Calculated properties

clean (111) facet of Cu, reaction [C2H2N3]* + HfCp(NMe2)3 → NMe2* + [C2H2N3]Hf(C5H5)(NMe2)2* (HfCp(NMe2)3 = (cyclopentadienyl)tris(dimethylamido)hafnium) at a full inhibitor layer of 1,2,4-triazole (bound by triazole → C2H2N3* + ½ H2; 5.4 per nm²), surface cell area 1.48 nm², p = 10 Pa; transition-state theory on optB88-vdW//r²SCAN+rVV10 (remark: not checked against measurements; a structure isn't fully relaxed; from a constrained structure, not a true saddle; the final products' energy is unknown; with estimated vibrations); log10 of the net rate per site in s⁻¹, ignoring competing reactions (150 °C) -23.7; log10 of the net rate per site in s⁻¹, ignoring competing reactions (250 °C) -16.9; log10 of the net rate per site in s⁻¹, ignoring competing reactions (350 °C) -14.3
elementary step SiH3F* + * → SiH3* + F* on NbSi2(10-12) with Si termination; harmonic transition-state theory on optB88-vdW//rev-vdW-DF2 (remark: the same calculation in rev-vdW-DF2 missed its lab check on barriers); log10 of the forward rate constant in s⁻¹ (200 °C) 6.9; log10 of the forward rate constant in s⁻¹ (300 °C) 7.9; log10 of the forward rate constant in s⁻¹ (400 °C) 8.6; log10 of the backward rate constant in s⁻¹ (300 °C, per site at unit coverages) 6.2; log10 of the reaction probability per collision from the gas (300 °C) -1.7
clean monoclinic HfO2(-111) slab, surface Hf atom (bonded to 6 O, and to N of the adsorbate; 1.1 Å below the adsorbate-free surface's top heavy atom) beside intact adsorbed NH3, areal coverage of 0.76 per square nanometer; r²SCAN ΔSCF on r²SCAN+rVV10 geometries (remark: its lab check passed, but had no case like this; less sure for a transition metal in a compound); core-level Hf 4f7/2 binding-energy shift (relative to the substrate's own line) 0.24 eV; initial-state part of the Hf 4f7/2 shift (relative to the substrate's own line) 0.14 eV; final-state (screening) part of the Hf 4f7/2 shift (relative to the substrate's own line) 0.10 eV
B2 NiAl, Re_Al; DFT-PBEsol (remark: not checked against measurements); relaxation volume 3.0 Å³; local moment on the solute 0.0 μB; change in the total moment from the defect 0.0 μB; slope of the formation energy with tensile biaxial strain in the (001) plane -23 meV/%; slope of the formation energy with tensile strain under uniaxial stress along [100] -7 meV/%
N2H4 on the (0001) surface of ruthenium precovered with 6.9 chlorine atoms per nm², lateral cell area: 1.02 nm²; RPBE//rev-vdW-DF2 (remark: the same calculation in rev-vdW-DF2 missed its lab check on clean surfaces); adsorption energy (negative if bound) -0.59 eV; change in adsorption energy from the clean surface (positive if weaker) 0.20 eV
GaN:Zn (P63mc, [Zn] = 2.7×10²¹ cm⁻³, 6.25% of Ga sites), periodically repeated neutral dopants, lattice constants fixed at the undoped r2SCAN values, no SOC; HSE06 on r²SCAN geometries (remark: not checked against measurements; its carriers are neither clearly free nor bound; the valence band edge is ill-defined); calculated mean energy of the minority-spin impurity band in the gap (above the valence band edge) 0.28 eV; calculated bottom of the minority-spin impurity band in the gap (above the valence band edge) -0.24 eV; calculated top of the minority-spin impurity band in the gap (above the valence band edge) 0.70 eV; filling of the minority-spin impurity band in the gap 22 %; share on Zn of the minority-spin impurity band in the gap 14 %; share on Zn's neighbors of the minority-spin impurity band in the gap 59 %
gas-phase dissociative electron attachment e⁻ + BH2Me → BH2 + CH3⁻; ωB97M-V//ωB97X-D3(BJ) (remark: not checked against measurements); thermochemical threshold energy at 0 K 4.52 eV
CH3CH2OH* → CH2CH2OH* + H* on Rh(111); optB88-vdW//rev-vdW-DF2 (remark: the same calculation in rev-vdW-DF2 missed its lab check); activation barrier from the adsorbed reactant 0.74 eV; energy of the transition state relative to the gas-phase reactant -0.07 eV
low-density non-crystalline InGaZnO4 (mass density 5.24 g/cm³), metal with a share of the trapped electrons at an O vacancy holding one H (charge -1; with two electrons trapped on metals); LAK ΔSCF on r²SCAN geometries (remark: not checked against measurements; a learned potential made the glass; some sites may ionize in a larger cell; some sites include a lasting rearrangement of the glass; most sites are probably less stable than at charge +1); scatter (1σ) of the core-level In 3d binding-energy shift (over 23 sites where that is In) 0.38 eV
V_O in a-In-Ga-Zn-O (In:Ga:Zn = 10:1:1), site mean; DD-PBE0 (remark: a learned potential made the glass; not checked against measurements; only 11 of 28 sites gave a value; in r2SCAN it would probably ionise first at most sites; a larger cell would probably lower r2SCAN's barrier at most sites); lowest single-hop barrier (charge 0, the vacancy moves) 2.00 eV
gaseous InCl3(thf), name: trichloro(tetrahydrofuran)indium; ωB97M-V without VV10//ωB97X-D3(BJ) (remark: not checked against measurements); mean static electronic polarizability 18.7 Å³
amorphous 2:3:1 indium-gallium-zinc oxide, O atom (neighbours Ga at 1.80 Å (which has 4 O), Ga at 1.98 Å (5 O), In at 2.16 Å (4 O); 3.56 Å from the defect) at an O vacancy (charge +1; the missing O was bonded to 1 In, 1 Ga and 1 Zn; nearest metals Ga at 1.7 Å, Zn at 2.0 Å, In at 2.1 Å, In at 3.2 Å and Zn at 3.5 Å); HSE06 on r²SCAN geometries (remark: a learned potential made the glass; this form is never the stable one in HSE06); net s spin on the atom (in its PAW sphere) 0.004 electrons; net p spin on the atom (in its PAW sphere) 0.046 electrons
zinc blende GaN co-doped with 4.17% Ca and 4.17% Hf on the cation sites, zero external stress, random alloy modelled by one Ga44Ca2Hf2N48 SQS; HSE06 on r²SCAN+rVV10 geometries (remark: this method missed its lab check); calculated band gap (counting any defect levels) 2.5 eV
α-cristobalite SiO2(101) (Si-H coverage 4.9 nm⁻²), reaction Si-H* + HfCl4 → Si-Cl* + HfHCl3, surface cell area 1.63 nm², p = 10 Pa; transition-state theory on HSE06-D3(BJ)//r²SCAN+rVV10 (remark: not checked against measurements); log10 of the rate constant of desorption of the gaseous product in s⁻¹ (250 °C) 12.6
fluorite-type CoSi2 (space group No. 225), Cr_Co; DFT-PBEsol (remark: not checked against measurements); relaxation volume 5.0 Å³; local moment on the solute 0.0 μB; change in the total moment from the defect 0.0 μB; slope of the formation energy with tensile biaxial strain in the (001) plane (minimum over orientations) -154 meV/%; slope of the formation energy with tensile biaxial strain in the (001) plane (maximum over orientations) 7 meV/%; slope of the formation energy with tensile strain under uniaxial stress along [100] (minimum over orientations) -48 meV/%
β-Si3N4 (0001) surface with NH2 and NH densities of 6.0 and 6.0 nm⁻², respectively, reaction N-H* + SiMe3Cl → N-SiMe3* + HCl (first ligand exchange), lateral cell area of 1.50 nm²; transition-state theory on rev-vdW-DF2//r²SCAN+rVV10 (remark: r2SCAN+rVV10 missed its lab check on barriers); log10 of the rate constant of crossing the barrier in s⁻¹ (from the adsorbed state, 300 °C) 2.6; log10 of the rate constant of crossing the barrier in s⁻¹ (from the adsorbed state, 400 °C) 3.8
La in place of Ba at the 180° domain wall on (100) in tetragonal BaTiO3, with a and b clamped to SrTiO3, charge +1, defect at (0, 0, 0) of the non-polar parent's cell, one defect per 65 Å² of wall, wall moving held flat; HSE06 on r²SCAN+rVV10 geometries (remark: not checked against measurements; may not be converged with the cell's length); barrier for the same area of wall without the defect 0.413 eV
reaction BHCl(g) → BCl(g) + H(g); ωB97M-V//ωB97X-D3(BJ) (remark: not checked against measurements); bond dissociation energy at 0 K 2.60 eV
fcc Al, Si_Al; DFT-PBEsol (remark: this method missed its lab check); relaxation volume -2.4 Å³; slope of the formation energy with tensile biaxial strain in the (111) plane 14 meV/%; slope of the formation energy with tensile strain under uniaxial stress along [100] 4 meV/%
gas-phase ion-pair formation e⁻ + CH2SiMe3 → SiMe3⁺ + CH2⁻ + e⁻, parent molecule: trimethylsilylmethyl radical; r²SCAN-D4//ωB97X-D3(BJ) (remark: not checked against measurements); thermochemical threshold energy at 0 K 9.91 eV
bare Ge(100), with buckled dimers (p(2×2)), etch step (*Ge)2(*GeBr)GeBr → (*Ge)2GeBr2 + *Ge (Br moving from its neighbour; once the site has reacted with 1 Br2), 1.28 nm² cell; r²SCAN+rVV10 (remark: this method missed its lab check on barriers; other bonds change too; the product isn't quite the equation's; the saddle covers only part of the step; the saddle may be that of another motion); reverse barrier 0.59 eV
S interstitial within a freestanding 1T-PtS2 monolayer; hybrid DFT (HSE06) (remark: a further charge may be stable); most stable charge with Fermi level in mid gap 0.00 e; highest stable charge 1 e; lowest stable charge -1 e
amorphous 3:1:2 indium-gallium-zinc oxide, O atom (bonded to 1 In and 2 Ga; 3.11 Å from the defect) at an O vacancy holding one H (charge +1; as H on metal; the missing O was bonded to 1 In, 1 Ga and 2 Zn; nearest metals Zn at 2.0 Å, Zn at 2.0 Å, In at 2.5 Å, Ga at 2.9 Å and Ga at 3.2 Å); HSE06 on r²SCAN geometries (remark: such values missed their lab check; a learned potential made the glass); quadrupole coupling C_Q of ¹⁷O 5.50 MHz
CaF2 (111) surface, reaction Ca* + NH3(g) → Ca(NH3)* at a top Ca atom (originally bonded to 7 F), A = 1.52 nm² per surface cell; HSE06-D3(BJ)//r²SCAN+rVV10 (remark: not checked against measurements); reaction energy of the ligand's uptake -0.63 eV
cubic Nb (space group No. 229), O bound to a monovacancy, equilibrated vacancies, P_O2 = 1 bar, provided no compound phase forms; r²SCAN+rVV10 on rescaled r²SCAN geometries (remark: not checked against measurements; beyond the dilute limit, so only a formal value); log10 of the solubility in O atoms per host atom (100 °C) 26.5; log10 of the solubility in O atoms per host atom (400 °C) 13.0; log10 of the solubility in O atoms per host atom (800 °C) 6.8
an interstitial N2 molecule in amorphous In-Ga-Zn oxide (In:Ga:Zn = 1:1:2), Fermi level at the conduction band minimum, against N2 gas; hybrid DFT (HSE06) (remark: a learned potential made the glass; not checked against measurements; without dispersion); standard deviation over sites beside voids of the formation energy (charge 0) 0.48 eV
CH2CHCHC on Si-terminated h-MoSi2(10-11); optB88-vdW//rev-vdW-DF2 (remark: the same calculation in rev-vdW-DF2 missed its lab check); formation energy (against CH4(g) and H2(g)) 4.11 eV
gaseous InCl3(py), name: trichloro(pyridine)indium; B2GP-PLYP-D3(BJ)//ωB97X-D3(BJ) (remark: not checked against measurements); vertical ionization energy 10.70 eV; adiabatic ionization energy 9.67 eV; vertical electron affinity 0.69 eV; adiabatic electron affinity 1.23 eV; anion vertical detachment energy 1.56 eV
OH adsorbed on Si(100)-(2×1), with one Cl on each dimer atom, coverage 0.85 per nm², reacted: its O on 2 Si, inserted into a surface bond, and in the surface 1 Si-Si bond opened; HSE06-D3//r²SCAN+rVV10 (remark: not checked against measurements; electrons probably enter the slab's conduction band, so it's sensitive to the cell and method; other products may be lower); reactive adsorption energy from the gas (negative if exothermic) -2.67 eV
gaseous AuBr, name: gold monobromide; ωB97X-D3(BJ); Au-Br distance 2.351 Å
GaAs (space group No. 216), periodically ordered alloy containing 1 C_Ga per 8 Ga lattice sites, Ga7CAs8 (F-43m), uncharged cell, pure shear stress on (111) along [11-2], other stresses zero; DFT (r2SCAN); strain normal to the plane (at 1.4% shear strain) 0.0 %; strain normal to the plane (at 3.5% shear strain) 0.0 %; strain normal to the plane (at 7% shear strain) 0.1 %; strain normal to the plane (at 10.5% shear strain) 0.2 %; strain normal to the plane (at 14% shear strain) 0.3 %; strain normal to the plane (at 17.5% shear strain) 0.3 %
P solute at the Σ5(310)[001] STGB in fcc Ir, Ir substitutional site, 0.6 Å off the boundary plane, 1 solute/0.94 nm²; DFT (r2SCAN) (remark: this method missed its lab check); segregation energy from a substitutional site in bulk Ir (negative if bound) -1.63 eV